Calculations on In$_4$AlSb$_5$ [No. 119] with PET-OMAD-S (machine-learned potential) (remark: without LO-TO splitting) yield a highest-frequency Γ mode without LO–TO splitting of 303 1/cm.
With DFT-LDA, we obtain for Tl$_2$CdPbBr$_6$ [No. 146] (same cell size and shape as Tl$_2$SrPbBr$_6$) a calculated minimum vertical band gap of 2.239 eV.
With optB88-vdW, we obtain for MoV$_2$TaC$_4$ [No. 160] (remark: doubtful: it includes the strain energy of another functional's geometry) an E$_{form}$ of -0.45 eV per atom.
With DFT-LDA, we obtain for Cd$_2$Zn$_3$Se$_3$Te$_2$ [No. 160] a calculated bandgap of 0.00 eV.
With r2SCAN meta-GGA, we obtain for Pb2CdS3 [Immm] a calculated bandgap of 0.93 eV.
Calculations on CdSnSTe [No. 25] (same cell size and shape as CdHgSTe) with r2SCAN meta-GGA (remark: without LO-TO splitting) yield a highest-frequency Γ mode without LO–TO splitting of 274 1/cm.
With HLE17, we obtain for SrYF$_5$ [No. 2] (remark: doubtful) an average electron effective mass of 2.54 m0.
Calculations on nickel phosphorus triselenide (NiPSe$_3$) [No. 12] with optB86b-vdW (remark: not the ground state) yield a net magnetic moment μ of 0.28 μ_B/atom.